Simulation summary

Q: What does DFT (r2SCAN) give for Hf6AuSn (Pm-3, no. 200)?
A: The bare plasma frequency ω_pl is 2.27 eV, the square root of the mean-square Fermi velocity is 2.90 ×10⁵ m/s and the ρ_0 × λ is 31.5 ×10⁻¹⁶ Ω m².

Task: estimate the DFT (r2SCAN) result for V3CoNi4 (I4/mmm, no. 139).
Answer: bare plasma frequency ω_pl 3.87 eV, square root of the mean-square Fermi velocity 3.30 ×10⁵ m/s, ρ_0 × λ 12.2 ×10⁻¹⁶ Ω m², ω_p,min 2.74 eV, max. plasma freq. 4.33 eV and electrical resistivity times electron mean free path (ρ·λ) for transport along the best axis 10.1 ×10⁻¹⁶ Ω m²

Task: estimate the DFT (r2SCAN) result for Sr2Au2Ge (C2/m, no. 12).
Answer: bare plasma frequency ω_pl 2.35 eV, square root of the mean-square Fermi velocity 3.66 ×10⁵ m/s, ρ_0 × λ 36.9 ×10⁻¹⁶ Ω m², ω_p,min 1.17 eV, max. plasma freq. 3.20 eV and electrical resistivity times electron mean free path (ρ·λ) for transport along the best axis 20.6 ×10⁻¹⁶ Ω m²

Task: estimate the DFT (r2SCAN) result for Sr2NiRh3Sb4 (P-4m2, no. 115).
Answer: bare plasma frequency ω_pl 4.12 eV, square root of the mean-square Fermi velocity 5.05 ×10⁵ m/s, ρ_0 × λ 15.6 ×10⁻¹⁶ Ω m², ω_p,min 2.70 eV, max. plasma freq. 4.67 eV and electrical resistivity times electron mean free path (ρ·λ) for transport along the best axis 12.0 ×10⁻¹⁶ Ω m²

Q: What does DFT (r2SCAN) give for La3Ni2Si2N3 (I4/mmm, no. 139)?
A: The bare plasma frequency ω_pl is 3.59 eV, the square root of the mean-square Fermi velocity is 4.68 ×10⁵ m/s, the ρ_0 × λ is 18.3 ×10⁻¹⁶ Ω m², the ω_p,min is 1.69 eV, the max. plasma freq. is 4.23 eV and the electrical resistivity times electron mean free path (ρ·λ) for transport along the best axis is 13.2 ×10⁻¹⁶ Ω m².

Task: estimate the r2SCAN+rVV10 result for Au3Bi4 (C2/m).
Answer: bare plasma frequency ω_pl 6.44 eV, square root of the mean-square Fermi velocity 9.87 ×10⁵ m/s, ρ_0 × λ 12.2 ×10⁻¹⁶ Ω m², ω_p,min 5.87 eV, max. plasma freq. 6.72 eV and electrical resistivity times electron mean free path (ρ·λ) for transport along the best axis 11.0 ×10⁻¹⁶ Ω m²

Task: estimate the DFT (r2SCAN) result for Ni2AuZn8 (C2/m, no. 12).
Answer: bare plasma frequency ω_pl 6.53 eV, square root of the mean-square Fermi velocity 8.62 ×10⁵ m/s, ρ_0 × λ 10.9 ×10⁻¹⁶ Ω m², ω_p,min 5.43 eV, max. plasma freq. 7.63 eV and electrical resistivity times electron mean free path (ρ·λ) for transport along the best axis 8.63 ×10⁻¹⁶ Ω m²

Q: What does DFT (r2SCAN) give for Ta5Nb4W (P4/mmm, no. 123)?
A: The bare plasma frequency ω_pl is 7.56 eV, the square root of the mean-square Fermi velocity is 5.67 ×10⁵ m/s, the ρ_0 × λ is 5.17 ×10⁻¹⁶ Ω m², the ω_p,min is 6.14 eV, the max. plasma freq. is 8.18 eV and the electrical resistivity times electron mean free path (ρ·λ) for transport along the best axis is 4.37 ×10⁻¹⁶ Ω m².

Task: estimate the DFT (r2SCAN) result for Ru (P63/mmc, no. 194).
Answer: bare plasma frequency ω_pl 8.46 eV, square root of the mean-square Fermi velocity 5.91 ×10⁵ m/s, ρ_0 × λ 4.44 ×10⁻¹⁶ Ω m², ω_p,min 7.81 eV, max. plasma freq. 8.77 eV and electrical resistivity times electron mean free path (ρ·λ) for transport along the best axis 4.33 ×10⁻¹⁶ Ω m²

Task: estimate the DFT (r2SCAN) result for Ac4Mg3Cd (P4/mmm).
Answer: bare plasma frequency ω_pl 3.23 eV, square root of the mean-square Fermi velocity 3.69 ×10⁵ m/s, ρ_0 × λ 20.6 ×10⁻¹⁶ Ω m², ω_p,min 3.11 eV, max. plasma freq. 3.29 eV and electrical resistivity times electron mean free path (ρ·λ) for transport along the best axis 18.8 ×10⁻¹⁶ Ω m²

Task: estimate the DFT (r2SCAN) result for BaBiO3 (Imma, no. 74).
Answer: bare plasma frequency ω_pl 3.61 eV, square root of the mean-square Fermi velocity 6.94 ×10⁵ m/s, ρ_0 × λ 28.3 ×10⁻¹⁶ Ω m², ω_p,min 3.41 eV, max. plasma freq. 3.71 eV and electrical resistivity times electron mean free path (ρ·λ) for transport along the best axis 26.2 ×10⁻¹⁶ Ω m²

Q: What does DFT (r2SCAN) give for Y2Ni3RuSi4 (P-4m2)?
A: The bare plasma frequency ω_pl is 3.88 eV, the square root of the mean-square Fermi velocity is 5.25 ×10⁵ m/s, the ρ_0 × λ is 17.5 ×10⁻¹⁶ Ω m², the ω_p,min is 2.12 eV, the max. plasma freq. is 4.52 eV and the electrical resistivity times electron mean free path (ρ·λ) for transport along the best axis is 13.1 ×10⁻¹⁶ Ω m².

Task: estimate the DFT (r2SCAN) result for Ti3Nb3Sb2 (Pmm2).
Answer: bare plasma frequency ω_pl 2.79 eV, square root of the mean-square Fermi velocity 2.14 ×10⁵ m/s, ρ_0 × λ 15.0 ×10⁻¹⁶ Ω m², ω_p,min 2.67 eV, max. plasma freq. 2.93 eV and electrical resistivity times electron mean free path (ρ·λ) for transport along the best axis 14.2 ×10⁻¹⁶ Ω m²

Q: What does r2SCAN+rVV10 give for KTa2Te4 (C2/m, no. 12)?
A: The bare plasma frequency ω_pl is 1.66 eV, the square root of the mean-square Fermi velocity is 2.46 ×10⁵ m/s, the ρ_0 × λ is 49.1 ×10⁻¹⁶ Ω m², the ω_p,min is 1.01 eV, the max. plasma freq. is 2.39 eV and the electrical resistivity times electron mean free path (ρ·λ) for transport along the best axis is 27.9 ×10⁻¹⁶ Ω m².

Q: What does DFT (r2SCAN) give for ZrMn4Pt15 (P4/mmm)?
A: The bare plasma frequency ω_pl is 4.05 eV, the square root of the mean-square Fermi velocity is 3.68 ×10⁵ m/s, the ρ_0 × λ is 12.7 ×10⁻¹⁶ Ω m², the ω_p,min is 3.40 eV, the max. plasma freq. is 4.33 eV and the electrical resistivity times electron mean free path (ρ·λ) for transport along the best axis is 11.3 ×10⁻¹⁶ Ω m².

Task: estimate the DFT (r2SCAN) result for La3Pd20Ge6 (Fm-3m, no. 225).
Answer: bare plasma frequency ω_pl 3.04 eV, square root of the mean-square Fermi velocity 4.05 ×10⁵ m/s and ρ_0 × λ 23.1 ×10⁻¹⁶ Ω m²